Computed values

Q: What does rev-vdW-DF2 give for an ordered monolayer of the phosphonic acid C6H2F5O3P (R-PO(OH)2 → RPO3H* + ½ H2, R = pentafluorophenyl) on bare Au(111) (2.75 molecules per nm², 1 per cell) (remark: this kind of calculation missed its lab check; such changes were mostly too negative; without the herringbone reconstruction)?
A: The change in work function on coating is 0.56 eV.

Task: estimate the rev-vdW-DF2 result for an ordered monolayer of the carboxylic acid C9H18O2 (R-COOH → RCOO* + H*, R = octyl, H* on a surface anion) on clean GaN(10-10) surface (3.04 molecules/nm², 1 per cell) (remark: this kind of calculation missed its lab check; such changes were mostly too negative).
Answer: change in work function on coating (the step in the vacuum level, with no band bending) -1.27 eV

Task: estimate the BEEF-vdW on rev-vdW-DF2 geometries result for an ordered monolayer of the phosphonic acid C11H26NO3P (R-PO(OH)2 → RPO3H* + ½ H2, R = 11-aminoundecyl) on clean TiN(100) surface (4.48 molecules/nm², 2 per cell) (remark: this kind of calculation missed its lab check; such changes were mostly too negative).
Answer: change in work function on coating 0.42 eV

Q: What does r2SCAN+rVV10 on rev-vdW-DF2 geometries give for an ordered monolayer of the carboxylic acid C7HF5O2 (R-COOH → RCOO* + H*, R = pentafluorophenyl, H* on a surface anion) on bare (-111)-oriented monoclinic HfO<sub>2</sub> surface (3.44 molecules/nm², 3 per cell) (remark: this kind of calculation missed its lab check; such changes were mostly too negative)?
A: The change in work function on coating (the step in the vacuum level, with no band bending) is -0.40 eV.

Task: estimate the rev-vdW-DF2 result for an ordered monolayer of the thiol C6H6S (R-SH → RS* + ½ H2, R = phenyl) on bare Ti(0001) surface (3.37 molecules/nm², 1 per cell) (remark: this kind of calculation missed its lab check; r2SCAN+rVV10's magnetism here may be an artefact; such changes were mostly too negative; a ring has leant over, and binds through its carbons; without spin, though the layer may be magnetic).
Answer: change in work function on coating -1.02 eV

Q: What does optB88-vdW on rev-vdW-DF2 geometries give for an ordered monolayer of the phosphonic acid C11H25O4P (R-PO(OH)2 → RPO3H* + ½ H2, R = 11-hydroxyundecyl) on bare Al(111) (3.63 molecules per nm², 1 per cell) (remark: this kind of calculation missed its lab check; such changes were mostly too negative; noisy by about 0.05 eV; a thicker slab binds a little more weakly)?
A: The change in work function on coating is -0.80 eV.

Task: estimate the r2SCAN+rVV10 on rev-vdW-DF2 geometries result for an ordered monolayer of the thiol C6H6S (R-SH → RS* + H*, R = phenyl, H* on a surface anion) on uncoated wurtzite-phase ZnO (10-10) (2.98 molecules/nm², 1 per cell) (remark: this kind of calculation missed its lab check; such changes were mostly too negative).
Answer: change in work function on coating (the step in the vacuum level, with no band bending) -0.60 eV

Q: What does optB88-vdW on rev-vdW-DF2 geometries give for an ordered monolayer of the carboxylic acid C9H18O2 (R-COOH → RCOO* + ½ H2, R = octyl) on bare Mo<sub>2</sub>N(001) in its β phase (5.54 molecules/nm², 1 per cell) (remark: this kind of calculation missed its lab check; r2SCAN+rVV10's magnetism here may be an artefact; such changes were mostly too negative; noisy by about 0.05 eV)?
A: The change in work function on coating is -0.96 eV.